## indium(III) phosphide (InP), hydrogen–oxygen complex (H_i–O_P), charge +1, spin 1/2, about C3v symmetry, nucleus: P with 4 In at 2.54 to 2.56 Å, 3.98 Å from the atom with the most spin, mean of 3 alike
DD-PBE0 on HSE06 geometries results
remark: this charge is never the stable one; the isotropic part lacks core polarization
isotropic ³¹P hyperfine coupling constant: 52.7 MHz
³¹P dipolar HFC A_dip (A∥ = A_iso + 2A_dip): 17.7 MHz